DFT results

[BLYP] hexagonal AgMgBa (P-6m2): E_form = -0.37 eV atom⁻¹
[PBE0] orthorhombic In2SrO4 (Pnma): calculated energy gap = 4.19 eV; vs expt.: band gap 3.6 eV (tunnel structure)